Within vdW-DF-cx, CoSnH6 (R-3) is found to have a density of states N(E) averaged over approximately E_F ± 0.2 eV of 0.166 states/eV per atom.

Ag5Cd4 (I4/mmm, tetragonal) was studied in SevenNet-0 (machine-learned potential), where its formation enthalpy equals -0.06 eV per atom.

YGaH6 (Fm-3m) was studied in r²SCAN, where its formation enthalpy equals -0.01 eV per atom.

W4Zn3MgSe16 (C2, monoclinic) was studied in r²SCAN, where its mean radius of the first coordination shell around the selenium site equals 2.544 Å.

Within HLE17, SrPd2Si2 (P4/nmm) (+1.12% shear strain between [001] and [110]) is found to have a density of states N(E) averaged over approximately E_F ± 0.2 eV of 0.453 states/eV per atom.

LiHSe (P-1) (on the lattice of InHSe) was studied in HSEsol, where its computed band gap equals 2.48 eV.

Within PBEsol+DMFT, Bi3Mn4 (C2/m, monoclinic) is found to have a max. long-lived d moment (PM state) of 3.439 μB and a maximum instantaneous local moment of a d shell of 3.592 μB.

Within r²SCAN, Al5RuCuCo2Pt (Cm, monoclinic) is found to have a computed band gap of 0.00 eV.